Computed values

Mo3NbS6Se2 (#6), Sb atom occupying a Se lattice site (Sb(Se)) (next to 1 Mo and 2 Nb), 1/4 substitution / mBEEF / average DOS within approximately ±0.4 eV of the Fermi level: 0.232 states/eV per atom